Computed values

We ran rev-vdW-DF2 on the band of the symmetric N-C stretch of CH3 bonded to N (3 modes per cell) at the reacting site after the step Mg-O-H* + Hf(NMe2)4 → Mg-O-Hf(NMe2)3* + HNMe2 (earlier: MgCp2 binds at O-H and loses Cp as CpH, then H2O replaces the grafted group's Cp with OH, releasing CpH) on Q³ α-cristobalite SiO$_2$(101) surface (4.9 SiOH nm⁻²) (lateral cell size 1.6 nm²) (remark: the product may have lower forms) and found that its avg. bond length (stretching bonds) is 1.461 Å.